Simulation summary

compound & symmetry & system & theory & remark & result \\
\hline
tetragonal ordered Ge$_{0.25}$Si$_{0.75}$ & P$\bar{4}$m2, tetragonal & N replacing Ge, an ordered alloy, with the pure elements as reservoirs & rev-vdW-DF2 with HSE06 band edges & not checked against measurements & defect formation energy at mid-gap 1.11 eV; most stable charge state with the Fermi level at midgap 1 e \\
amorphous oxide with a metal composition of In:Ga:Zn = 2:1:2 & - & In atom (neighbours O at 2.08, 2.10, 2.23, 2.30, 2.33 and 2.52 Å; nearest metal Zn at 3.13 Å; 3.67 Å from the defect) at an O vacancy (charge +1; the missing O was bonded to 2 In and 2 Zn; nearest metals In at 2.3 Å, In at 2.3 Å, Zn at 2.7 Å, Zn at 3.1 Å and In at 3.7 Å) & r2SCAN & a learned potential made the glass; it may ionize in a larger cell; this form is never the stable one in HSE06 & s-projected atomic spin population (PAW sphere) 0.006 electrons; atomic p spin population (PAW sphere) 0.001 electrons; on-site d spin population (PAW sphere) 0.000 electrons \\
Cl atom loss from gaseous Cl$_2$O to form ClO & - & - & PBE0-D3(BJ)//ωB97X-D3(BJ) & not checked against measurements & bond dissociation energy D_0 1.35 eV \\
rhombohedral germanium(II) telluride & - & O interstitial, in the growth that favours it most, with chemical potentials relative to the elements of -2.81 eV for O & r²SCAN+rVV10 with HSE06 band edges & a lower state may be missing; not checked against measurements & E$_{form}$ at the VBM (q = 0) 2.08 eV; E$_{form}$ at the VBM (q = -2) 2.26 eV; defect formation energy at mid-gap 1.54 eV \\
surface reaction between Al(CH$_3$)$_3$* and MoO$_2$I$_2$* giving Al(CH$_3$)$_3$I* and MoO$_2$I* on molybdenum (110) & - & - & optB88-vdW//rev-vdW-DF2 & this method puts whole depositions too far uphill; an adsorbate has partly split; a pose with a barely broken bond is lower; a bond is so stretched that an adsorbate may be little more than its pieces & ΔE$_r$ (each adsorbed species calculated separately) 0.74 eV \\
decomposition of chemisorbed or physisorbed AlClF$_2$ to surface-bound AlF$_2$ and Cl on Al/Ir-terminated IrAl(110) & - & - & r²SCAN+rVV10//rev-vdW-DF2 & the same calculation in rev-vdW-DF2 missed its lab check; an earlier saddle may be higher & energy barrier for the surface reaction from the adsorbed initial state 0.34 eV; E$_{TS}$ relative to the gas-phase reactant -2.13 eV \\
hydrogen interstitial (H_i) in amorphous Ga-Zn oxide with Ga:Zn = 1:1 & - & - & r2SCAN & a learned potential made the glass; not checked against measurements; the RPA puts such levels lower in energy; some of its traps are shallow in r2SCAN, and may ionise in a larger cell & standard deviation of the ε(+1/-1) transition level across defect sites 0.13 eV; SD of the (+1/-1) CTL over sites, with any downhill hop taken in both charge states 0.13 eV \\
the gas-phase dissociation LaCl3(SMe2)⁻ → LaCl2(SMe2) + Cl⁻ & - & - & ωB97M-V//ωB97X-D3(BJ) & not checked against measurements & ΔE of dissociation at 0 K 2.82 eV \\